* bilayer of GaSe-type GaInS2 (S-In-Ga-S from the bottom) on PtSe2 sliding from AbC AccA to AbC BaaB stacking, sites lettered from the bottom, anions in capitals, strained to a common lattice: optB86b-vdW (remark: not checked against measurements; sensitive to the choice of valence shells) interlayer binding energy (in AbC AccA stacking) 20.74 meV/Å², ΔEs per unit cell, starting from AbC AccA stacking 19.18 meV per unit cell, sliding barrier normalized by interface area, starting from AbC AccA stacking 1.603 meV/Å^2, ΔEs per unit cell, starting from AbC BaaB stacking 17.96 meV per unit cell, τ_max out of AbC AccA stacking 381 MPa
* Ti on W's site in free-standing monolayer 2H-WTe2: HSE06 (remark: the spin is unsure; such sites, shapes and spins missed their lab check) μ_spin, net, at charge +1 3 μB, μ_spin, net, at charge 0 2 μB
* an interstitial N2 molecule in amorphous In-Ga-Zn oxide (In:Ga:Zn = 1:1:2), at a site beside a void where it rests at charge 0 as an N2 molecule, with N bonded to no metal, and N bonded to no metal, Fermi level at the conduction band minimum, against N2 gas: r²SCAN (remark: a learned potential made the glass; not checked against measurements; without dispersion; one site in one model) E_form, charge state 0 0.96 eV
* Br at the Σ5 symmetric tilt grain boundary on the (310) plane with [001] tilt axis in fcc Cu, one solute atom per 0.81 nm²: PBEsol (remark: only its sign in r2SCAN was checked against measurements) Rice-Wang embrittlement energy per solute atom, signed negative for embrittlers and positive for cohesion enhancers, solute at its lowest-energy site on either fracture surface -3.14 eV
* Si dangling bond backed by N_2O, with added H, in the interface region of Si₂N₂O on a Si(001) substrate, 3.4 Å into the amorphous Si2N2O from interface 2: r²SCAN (remark: one site in one model; a lower structure may be missing; not checked against measurements) passivation energy E_pass vs. molecular H₂ (EF = Ev + Eg/2 of Si, exothermic if negative) -0.38 eV
* baddeleyite-type HfO₂, Ba–vacancy complex (Ba_Hf–V_O), on the O site with 3 Hf neighbours at a mean 2.08 Å, net spin 0 μB at charge -2 and 1 μB at charge -3: HSE06 (2-/3-) defect level above the top of the valence band 5.63 eV, (2-/3-) defect level below the bottom of the conduction band 0.09 eV
* ZB AlN containing 4.17% lithium and 8.33% silicon (cation basis), stress-free, one quasi-random Al42Si4Li2N48 cell: PBEsol (remark: the same calculation in HSE06 missed its lab check) calculated electronic band gap (counting any defect levels) 1.81 eV
* fluorinated α-Al2O3(0001), with 10.2 F per nm², ligand transfer F* + HI → I* + HF, which hands I to a top Al atom (originally bonded to 2 O and 2 F), 1.37 nm² cell: HSE06-D3(BJ)//r2SCAN+rVV10 (remark: not checked against measurements; the starting site has a lower form) ΔE of the deepest bound state found vs. the separated reactants -0.66 eV, ΔE (most strongly bound state found → separated products) 0.71 eV
* oxygen vacancy with F added, close to the interface between SiO₂ and 4H-SiC(112̄0), 0.6 Å into the amorphous SiO2 from interface 1: HSE06 (remark: one site in one model; not checked against measurements) binding energy (positive if bound) relative to interstitial F 5.4 Å into the amorphous SiO2 (Fermi level at the VBM of 4H-SiC) 5.26 eV, binding energy (positive if bound) relative to interstitial F 5.4 Å into the amorphous SiO2 (Fermi level at mid-gap of 4H-SiC) 2.26 eV, binding energy (positive if bound) relative to interstitial F 5.4 Å into the amorphous SiO2 (Fermi level at the CBM of 4H-SiC) 0.59 eV
* anatase TiO2 (I41/amd) with Hf on 6.25% of the Ti sites (1.8×10²¹ cm⁻³), periodic array of neutral dopants, at the undoped r2SCAN lattice, no spin-orbit coupling: LAK on r2SCAN geometries (remark: not checked against measurements) calculated undoped band-gap energy Eg0 2.740 eV, calculated lowest unoccupied minus highest occupied band energy in the doped supercell over the k-point set 2.782 eV
* monoclinic ZrO2 in P21/c, Os on Zr's site, charge 0, spin 1, about C1 symmetry, nucleus: Zr with 7 O at 2.06 to 2.33 Å, 3.36 Å from the atom with the most spin: HSE06 (remark: hardly checked against measurements for such a metal; the isotropic part lacks core polarization) ⁹¹Zr anisotropic hyperfine coupling constant b (A∥ = a + 2b) -0.71 MHz
* amorphous Ga-Zn oxide (Ga:Zn = 5:1), O atom (neighbours Ga at 1.87 Å (which has 4 O), Ga at 1.95 Å (5 O), Ga at 2.02 Å (5 O)), defect-free, quenched sample 8, 1 eV broadening, energy scale calibrated to ZnO's measured peak: LAK with a full core hole on r2SCAN geometries (remark: not checked against measurements; a learned potential made the glass) X-ray absorption cross-section σ at O K-edge peak 1 of 4 1.44 Mb, O K-edge absorption cross section at the 2nd of 4 peaks 0.67 Mb, O K-edge absorption cross section at the 3rd of 4 peaks 0.55 Mb, maximum cross-section of the 4th of 4 peaks in the O K-edge absorption spectrum 0.47 Mb
* glassy La₂Hf₂O₇, reaction La-O + HCl → La-Cl + H-O of one molecule with one La-O bond, at one 2.41 Å bond picked for a low transition state and for a low product, with the attacked La bonded to 6 O, and the leaving O to 1 Hf and 2 La at angles of 86° and 117° to the bond: r2SCAN+rVV10 (remark: a learned potential made the glass; other bonds change too; the molecule falls apart with no barrier; the attacked bond doesn't fully break; the energy may include a settling of the glass) zero-point energy correction to the reaction energy (relative to the free gas and the empty glass) 0.16 eV
* amorphous In-Ga-Zn-O (In:Ga:Zn = 1:3:2), O atom (bonded to 1 In, 1 Ga and 1 Zn; 2.81 Å from the defect) at an O vacancy (charge 0; the missing O was bonded to 2 In and 2 Zn; nearest metals Zn at 1.4 Å, In at 1.8 Å, Zn at 2.3 Å, In at 3.1 Å and Zn at 3.2 Å): HSE06 on r2SCAN geometries (remark: such values missed their lab check; a learned potential made the glass; the sign means little, as η is near 1) C_Q (e²qQ/h) of ¹⁷O 4.99 MHz
* zircon-type HfSiO₄, B–B complex (B_Si–B_Si), charge -1, spin 1/2, about C1 symmetry, nucleus: O with 1 B at 1.44 Å and 2 Hf at 2.13 to 2.21 Å, 2.48 Å from the atom with the most spin: HSE06 (remark: this charge is never the stable one) local p-channel spin population (PAW-sphere projection) 0.043 electrons
* water-induced B-N bond scission in the B(NH₂)₂-NHB(NH₂)₂ model cluster for boron nitride, aqueous phase, 3 further explicit waters, in pure water, associative path: PBE0-D3(BJ)/SMD//B3LYP-D4 (remark: this method missed its lab check) ΔGPC relative to isolated reactants (T = 25 °C) -19.4 kJ mol⁻¹
* clean C54-TiSi₂(001), Cl atom (bonded to Ti of the surface) of reacted SiMeCl3 (split into CH3Cl2Si (on Si and Ti) and Cl (on Ti)), coverage 0.64 per nm²: RPBE ΔSCF on r2SCAN+rVV10 geometries (remark: not checked against measurements; the thin slab distorts; the surface is metastable, as it has a lower form; other products may be lower) core-level Cl 2p3/2 binding-energy shift (relative to Cl bonded to Si in gaseous SiMeCl3, after adding the adsorbate-free surface's work function) -4.34 eV
* wurtzite GaN in P63mc, Re on Ga's site, charge +3, spin 1/2, about Cs symmetry, nucleus: N with 1 Re at 1.88 Å and 3 Ga at 2.08 to 2.09 Å, 1.88 Å from the atom with the most spin: r2SCAN on HSE06 geometries e²Qq/h (¹⁴N) -0.74 MHz, spin density integrated over the atom's Voronoi cell 0.065 electrons
* fluorinated anatase TiO₂(001) with 4.7 terminal F per nm², etch step HBr(g) → Br (on 1 Ti) + H (on 1 O), with the surface's Ti-F formed (HBr splitting its H-Br bond, starting over Ti and O), 1.28 nm² cell: r2SCAN+rVV10 (remark: the saddle covers only a later part of the step) transition-state Bader charge of the reacting Ti atom 2.36 e, transition-state Bader charge of the reacting O atom -1.16 e, transition-state Bader charge of the reacting Br atom -0.28 e, transition-state Bader charge of the reacting H atom 0.31 e
* HfZrO₄ in Pc, #7, La–H complex (La_Zr–Hᵢ), polar orthorhombic phase, Hf and Zr in alternate (001) planes, charge -1, spin 1/2, about C1 symmetry, nucleus: O with 2 Zr at 2.02 to 2.24 Å, 1 Hf at 2.09 Å and 1 H at 2.12 Å, 2.24 Å from the atom with the most spin: r2SCAN on HSE06 geometries (remark: this charge is never the stable one; in a test radical the isotropic part was over 25% off the all-electron value) ¹⁷O Fermi contact term -10.4 MHz, uniaxial hyperfine constant b of the oxygen-17 nucleus (A∥ = a + 2b) -2.45 MHz
* orthorhombic (Pca2_1) HfO₂(001) ferroelectric capacitor with Mo(110) electrodes at zero bias, 8 cation planes thick, bcc Mo strained to fit the film, abrupt single-domain model, polarization counted from cubic fluorite, with 1 O added for each outermost cation at its top interface, at the bottom electrode: r2SCAN+rVV10 (remark: this method missed its lab check; includes any change in the interface's bonding) Φn(P away from electrode) − Φn(P toward electrode) -0.45 eV, effective screening length of the metal–ferroelectric interface -0.036 angstrom
* (110)-oriented MgF₂ surface, ligand transfer F* + GeCl4 → Cl* + GeFCl3, which hands Cl to a top Mg atom (originally bonded to 5 F), 1.58 nm² cell: r2SCAN+rVV10 (remark: the ligand ends on another atom) final-state Cl-Mg distance between the intended bonding atoms 3.77 angstrom
* SiO2, recoiling Si atom, α-quartz structure, bonded to 4 O, 180-atom cell at 0 K, kicked along [-0.41 0.18 0.24 -1], 51° from pointing at a bonded neighbour, on a line that passes 1.2 Å from the O atom 1.1 Å ahead: r2SCAN molecular dynamics (remark: not checked against measurements) E_stored (relaxed defects, E_PKA = 32.6 eV) 9.51 eV, E_stored (relaxed defects, E_PKA = 35.7 eV) 10.76 eV, E_stored (relaxed defects, E_PKA = 39.1 eV) 17.91 eV, E_stored (relaxed defects, E_PKA = 42.8 eV) 18.62 eV
* gaseous ZrCl4(thf), name: tetrachloro(tetrahydrofuran)zirconium: G0W0@ωB97X-D3(BJ)//ωB97X-D3(BJ) (remark: not checked against measurements) BE of occupied level 25 (levels counted from the highest, degeneracies grouped) 33.1 eV, BE of occupied level 26 (levels counted from the highest, degeneracies grouped) 38.4 eV
* amorphous In-Ga-Zn-O (In:Ga:Zn = 1:3:6), O atom (neighbours Ga at 1.82 Å (which has 4 O), Zn at 1.98 Å (4 O), In at 2.06 Å (4 O)), defect-free, quenched sample 7, 1 eV broadening, energy scale calibrated to ZnO's measured peak: r2SCAN with half a core hole (remark: such values missed their lab check; a learned potential made the glass) oxygen K-edge XAS onset (0.25 Mb cross-section threshold) 531.83 eV, center of gravity of the O K-edge absorption from 528 to 548 eV 538.75 eV, photon energy at the only peak of the oxygen K-edge X-ray absorption spectrum 536.0 eV
* β-Si₃N₄(0001) with Cl and NH coverages of 6.0 and 6.0 nm⁻², etch step (*N)SiCl3 + HCl(g) → *NH + SiCl4(g) (HCl breaking the last Si-N back bond; once the site has reacted with 2 HCl), 1.50 nm² cell: HSE06-D3(BJ)//r2SCAN+rVV10 with a ωB97M-V cluster correction (remark: not checked against measurements; includes the strain of a crowded layer) adsorption energy ΔE_ads of the unreacted species (more negative = more strongly bound) -0.17 eV, relative energy of the separated products (separated reactants = 0) -0.89 eV, energy of the adsorbed products relative to the separated reactants -1.41 eV, desorption energy E_des of the volatile product 0.51 eV
* glassy La₂Si₂O₇, reaction La-O + NH3 → La-NH2 + H-O of one molecule with one La-O bond, at one 2.36 Å bond picked for a low transition state, with the attacked La bonded to 7 O, and the leaving O to 3 La at angles of 109° and 110° to the bond: r2SCAN on r2SCAN+rVV10 geometries (remark: barely checked against measurements; a learned potential made the glass; other bonds change too; probably about 0.2 eV too low, to judge by coupled cluster on molecules; the search is unsure in glasses with a metal; the attacked bond doesn't fully break) ΔE‡ (relative to the separated gas molecule and glass) 0.56 eV, reaction barrier measured from the molecule's most stable state beside the bond 0.26 eV
* elementary step AlI₂* + NiCl₂* → AlClI₂* + NiCl* on Al-terminated NiAl(100): harmonic transition-state theory on RPBE//rev-vdW-DF2 (remark: an adsorbate has partly split) log10 of the forward rate constant in s⁻¹ at 200 °C, per site at unit coverages 6.6, log10 of the forward rate constant in s⁻¹ at 300 °C, per site at unit coverages 7.7, log10 of the forward rate constant in s⁻¹ at 400 °C, per site at unit coverages 8.4
* Sb_5 on Ru(0001) with 1 ML of H in fcc hollows, unreacted with the surface: PBEsol (remark: the same calculation in r2SCAN+rVV10 missed its lab check; a larger cell may hold a lower, longer shape) E(heaped or upright) − E(flat-lying) 1.69 eV
* the reaction SiH4* → SiH3* + H* on Si-terminated NiSi2(111) precovered with 13.0 Ni per nm², 1.15 nm² cell: rev-vdW-DF2 (remark: not checked against measurements) ΔE of reaction with adsorbates at infinite separation -0.45 eV
* gallium zinc oxide (amorphous, 2 Ga per 1 Zn), Zn atom (bonded to 4 O; 3.35 Å from the defect) at interstitial H (charge -1; as a hydroxyl; nearest metals Ga at 2.4 Å, Zn at 2.7 Å, Ga at 2.8 Å, Ga at 3.0 Å and Ga at 3.0 Å): HSE06 on r2SCAN geometries (remark: such values missed their lab check; a learned potential made the glass; metals trap two of the electrons; the sign means little, as η is near 1) nuclear quadrupole coupling constant C_Q of ⁶⁷Zn 16.9 MHz
* Re in P63/mmc, La migration by the vacancy mechanism, on Re's site, paired with a vacancy of Re: PBEsol on r2SCAN geometries (remark: the same calculation in r2SCAN missed its lab check on differences between solutes; may not be converged with the cell's size) Q with thermal equilibrium vacancies 4.22 eV, diffusion activation energy at constant vacancy concentration 0.72 eV